When N substituting for O (next to 1 Mo) in WMoO6 (P4/n) (1 in 24) is calculated with DFT (PBE) (remark: doubtful: the cells may differ in a second way, such as a distortion that only some of them made, so their differences needn't come from the stated change), the substitutional energy is 4.6 eV. We ran DFT (r2SCAN) on Bi substituting for Ta in TaNb2C3 (Immm) (under +2% of biaxial strain in the (001) plane ({110} on the underlying cubic axes), 1 in 5) and found that its substitutional energy is 7.5 eV. We ran PW91 on Pb substituting for In in InAlO₃ (R3c) (1/8 substitution) (remark: doubtful: it includes the strain energy of another functional's geometry) and found that its substitutional energy is 2.3 eV. We ran r²SCAN+rVV10 on P substituting for Ge (site 3 of 5) in ordered Sn₀.₅Ge₀.₅ (Imm2) (1/15 substitution) (remark: doubtful: it includes the strain energy of another functional's geometry) and found that its substitutional energy is 0.4 eV. When Li substituting for Cu in CaCu₂O₃ (Pmmn) (1/8 substitution) is calculated with DFT (PBE), the substitutional energy is -2.1 eV. We ran PET-OMat-S (machine-learned potential) on Sn substituting for In in ScInAl2N4 (I-4) (1 in 4) and found that its substitutional energy is 0.4 eV. We ran SevenNet-0 (machine-learned potential) on As substituting for Si in Zr₃Cu₄Si₂ (P31m) (1/6 substitution) and found that its substitutional energy is -0.3 eV. When Se substituting for S in B1 PbS (1/16 substitution) is calculated with DFT (PBE), the substitutional energy is 0.0 eV. When Se substituting for N in TiN (I4/mmm) (-0.75% (001) epitaxial strain, dopant fraction 1/16) is calculated with PET-OMAD-S (machine-learned potential), the substitutional energy is 5.7 eV. We ran PET-OMAD-S (machine-learned potential) on In substituting for Al in PtCuAl₄ (I422) (1/16 substitution) and found that its substitutional energy is 0.6 eV. We ran PET-OMat-S+D3(BJ) (machine-learned potential) on P substituting for Se (site 2 of 3) in BiSb₃Se₃Te₃ (Cm) (1/9 substitution) and found that its substitutional energy is 0.9 eV. When Sb substituting for Se (site 2 of 3) in ordered GaSe₀.₇₅S₀.₂₅ (P3m1) (1/12 substitution) is calculated with PBE+D3(BJ), the substitutional energy is 2.1 eV.